Calculated properties

Task: estimate the DFT (r2SCAN) result for SrCuScS3 in Cmcm.
Answer: ε(0) 17.6

Q: What does r2SCAN+rVV10 give for hexagonal Li4CuCl5 in P63mc?
A: The theoretical density is 2.26 g/cc, the formation energy ΔE_cp relative to the most competing phases is 30 meV atom⁻¹ and the atomization energy per atom is 3.51 eV per atom.